r²SCAN predicts that GdNaGeO4 (space group Pnma) has a mean Bader charge on sodium atoms of 0.88 e, a mean Bader charge on gadolinium atoms of 2.22 e, a mean Bader charge on germanium atoms of 2.41 e and a mean Bader charge on oxygen atoms of -1.38 e.
r²SCAN predicts that AuCuLi4Sb2 (space group P-4m2) has an atomic volume of 16.6 Å³/atom.